trigonal MgPdC in No. 143 | r2SCAN (remark: the magnetic order is undecided) | largest site-resolved magnetic moment 0.32 μB | magnetic polarization J 0.03 T | absolute spin polarisation at the Fermi level 2 % | energy of the lowest non-ferromagnetic order relative to the ferromagnetic state 0.0 meV per magnetic atom
trigonal Sc₃AlCrN₅ in No. 156 | r2SCAN | volume 10.8 Å3/atom
trigonal Ta₃VMn₈ in No. 156, double counting: fixed, bands: pbesol, kelvin: 600 | PBEsol+DMFT at 600 K with a fixed double counting, paramagnetic | Eg (DMFT, paramagnetic) 0.0 eV | m*/m_DFT from DMFT 1.79 | Sommerfeld constant per formula unit calculated within DMFT 105.8 mJ/(mol K²) | largest dynamically screened local magnetic moment along a single axis in the paramagnetic phase (DMFT) 0.97 μB | largest instantaneous local magnetic moment along one axis from DMFT 2.26 μB
tetragonal LiAg₂VO₄ in No. 139 | r2SCAN | volume 14.2 Å3/atom
tetragonal V₂CrC₂ in No. 139 | r2SCAN | bulk modulus B0 225 GPa
rhombohedral NiGaO₃ in No. 160 | r2SCAN+U | largest site-resolved magnetic moment 1.30 μB | magnetic polarization J 0.23 T | absolute spin polarisation at the Fermi level 100 % | energy of the lowest non-ferromagnetic order relative to the ferromagnetic state 9 meV per magnetic atom
Ta4N in P-421m | r2SCAN | volume 15.6 Å3/atom
tetragonal ordered Hg₀.₅Zn₀.₅SnSb₂ (213) surface in No. 82 | r2SCAN+rVV10 | surface formation energy 0.59 J/m²
ScTi2Mn in F-43m | r2SCAN | magnetization M 0.05 μB/atom
orthorhombic lithium bismuthate (LiBiO₃) in No. 56 | r2SCAN+rVV10 | enthalpy of formation -1.40 eV atom⁻¹
monoclinic In₂MoO₃ in No. 6 | r2SCAN | volume 16.5 Å3/atom
monoclinic CuNOF₄ in No. 9 | r2SCAN+U | mass density 3.41 g cm⁻³ | decomposition energy (negative if stable) -9 meV per atom
rhombohedral ScTiMn₄ in No. 160 | r2SCAN | bulk modulus B0 57 GPa
LaMnHfO5 in P21 | r2SCAN+U | volume 13.3 Å3/atom
tetragonal TaOs₂ in No. 141, along: 0 0 1 | r2SCAN | ideal tensile strength along the c axis 41.5 GPa | critical tensile strain εc at peak stress 18 %
Ba2NiAs2 in Pbam | r2SCAN | magnetization M 0.00 μB/atom